Calculated properties

Q: What does BLYP give for Ca₂Ag₃AuGe₂S₈ (space group P2)?
A: The hole mass (harmonic mean over directions) is 1.407 m_e.

Q: What does HSE12s give for an ultrathin sheet of AlOCl (space group Pca2₁) (1-layer) (remark: doubtful)?
A: The hole mass (harmonic mean over directions) is 1.454 m_e.

Task: estimate the LDA result for HfSn2SiO8 (space group Immm).
Answer: hole mass (harmonic mean over directions) 1.601 m_e

Task: estimate the LAK result for Li₂RaGeTe₂Se₂ (space group Fmm2).
Answer: hole mass (harmonic mean over directions) 0.830 m_e

Q: What does rev-vdW-DF2 give for Mg₂GeO₄ (space group Fddd)?
A: The hole mass (harmonic mean over directions) is 1.518 m_e.

Q: What does HISS give for CsRb₂MgBr₅ (space group Immm) (remark: doubtful)?
A: The hole mass (harmonic mean over directions) is 2.152 m_e.

Q: What does TM give for Os₄Si₃Ge (space group R3)?
A: The hole mass (harmonic mean over directions) is 1.187 m_e, the median energy of the optical transitions is 2.692 eV and the energy of mixing from OsGe and OsSi in the P213 structure is 10.99 meV/atom.

Task: estimate the PBEsol result for SrScAgSSe₂ (space group Cmcm).
Answer: hole mass (harmonic mean over directions) 0.368 m_e, shear modulus (Hill average) 32.18 GPa, Young's modulus (Hill average) 81.70 GPa, Poisson's ratio (Hill average) 0.269 and longitudinal speed of sound in a polycrystal 4.344 km/s

Task: estimate the r²SCAN+D3(BJ) result for an ultrathin sheet of C₃NH₅Br (space group P1̄) (2 monolayers) (remark: doubtful).
Answer: hole mass (harmonic mean over directions) 6.753 m_e

Q: What does r²SCAN+D3(BJ) give for W₂SnS₄Se₂ (space group Cm)?
A: The hole mass (harmonic mean over directions) is 0.930 m_e.

Q: What does LDA give for an ultrathin sheet of AsSeCl (space group P3m1) (1-layer)?
A: The hole mass (harmonic mean over directions) is 0.813 m_e.

Q: What does HLE16 give for YAl₃N₄ (space group Pm3̄m)?
A: The hole mass (harmonic mean over directions) is 0.453 m_e.